{"formula": "gas-phase dissociation SeMe(NHtBu)⁺ → Se(NHtBu)⁺ + CH3", "xc": "ωB97M-V//ωB97X-D3(BJ)", "remark": "not checked against measurements; the ion is at best metastable", "dissociation energy at 0 K [eV]": 2.72}